PBEsol ΔSCF on r²SCAN+rVV10 geometries gives an N atom (in F2N; bonded to 2 F, and to C of the surface) of reacted NF3 (split into CH3F2N (with CH3 from the slab, with no bond to the surface) and F (on Si)) on amorphous SiO2 bearing 4.1 silicon-bound CH3 groups per square nanometer (coverage 0.69 per nm²) (remark: its lab check passed, but had no case like this; one small patch, and a learned potential made the glass; other products may be lower) a N 1s core-electron binding energy (CEBE) from the adsorbate-free substrate's vacuum level on a scale anchored to one measured line of 409.78 eV.

PBEsol ΔSCF on r²SCAN+rVV10 geometries predicts that a surface N atom (bonded to H and 2 Si, and to Al of the adsorbate; 0.9 Å below the adsorbate-free surface's top heavy atom) beside intact adsorbed AlMe2Cl on amorphous Si3N4 (NH2: 4.3 nm⁻², NH: 4.3 nm⁻²) (coverage 0.86 per nm²) (remark: its lab check passed, but had no case like this; one small patch, and a learned potential made the glass; the surface is metastable, as it has a lower form) has a N 1s core-electron binding energy (CEBE) from the adsorbate-free substrate's vacuum level on a scale anchored to one measured line of 402.26 eV and a ΔEB(N 1s) relative to the substrate line of 1.09 eV.